* IrCu11 in C2/m: optPBE-vdW formation energy 0.03 eV/atom
* In4Ca2SrO9 in R32: rSCAN (remark: doubtful: it includes the strain energy of another functional's geometry) formation energy -2.30 eV/atom